Computed values

- SbNbAs₂Cl₂ in #156: LDA calculated band gap 0.00 eV
- orthorhombic perovskite TiBaO$_3$: HSE06 calculated band gap 3.52 eV [expt.: TiBaO3 (perovskite, P4mm): band gap = 3.3 eV (approximate)]